DFT (PBEsol) gives Zr3Mo2 (R-3m) an elastic constant C33 of 234.0 GPa, an elastic constant C44 of 52.82 GPa, a Drude plasma energy (mean over directions) of 4.248 eV, a Drude plasma energy (along c) of 5.280 eV, a resistivity times mean free path, ρλ (mean over directions) of 10.64 10⁻¹⁶ Ω m² and a resistivity times mean free path, ρλ (in the basal plane) of 13.76 10⁻¹⁶ Ω m². r2SCAN meta-GGA predicts that CaMg₃SnN₄ (Cm) has an energy of formation of -0.73 eV per atom. DFT (PBEsol) gives ZnIn₂PbCl₆ (R3) a static permittivity of 27.8. DFT-LDA gives YSc₄InN₆ (Pmmm) a volume of 11.7 Å³ per atom. PET-MAD-S 1.6 (machine-learned potential) gives Fr₂Na₆Te₃Se (Fmm2) a bulk modulus of 16 GPa. r2SCAN meta-GGA gives Mg3Zn2O5 (R-3m) a hole mass (harmonic mean over directions) of 1.128 m_e. DFT (PBEsol) gives MgZn₂SSeTe (P1) (remark: doubtful) a hole mass (harmonic mean over directions) of 0.576 m_e. rVV10 gives 1T-tantalum diselenide (P3̄m1) (-1% uniaxial strain along [1-100]) (remark: without LO-TO splitting) a top optical phonon of 252 cm⁻¹. DFT (PBEsol) predicts that AlB2P2As (Imm2) (+1% biaxial strain in the (100) plane) (remark: doubtful: the gap is so narrow that the bands may be crossed or inverted) has a computed band gap of 0.02 eV. PBEsol+DMFT gives TiMnTe₄ (P3̄m1) (at 2 GPa) a largest lasting moment of a d shell in the paramagnet of 2.986 μB and a largest instantaneous moment of a d shell of 3.239 μB. HSE12 gives ScZrAl (I4mm) a density of states within about 0.2 eV of the Fermi level of 0.470 states/eV per atom and a mean Fermi velocity of 4.767 10⁵ m/s. HISS gives BaSrZr₂O₆ (Imm2) a computed smallest direct gap of 5.955 eV. r2SCAN meta-GGA predicts that In4Ga3Sb3As4 (R3m) (remark: without LO-TO splitting) has a top optical phonon of 254 cm⁻¹. DFT (PBEsol) predicts that W₂PtPd₃ (Pmm2) (remark: without LO-TO splitting) has a top optical phonon of 224 cm⁻¹. DFT (PBEsol) predicts that YRh₃Sn₂ (P6mm) (remark: without LO-TO splitting) has a top optical phonon of 250 cm⁻¹. DFT (PBEsol) gives TiSiC₂ (P6₃mc) a volume of 11.5 Å³ per atom.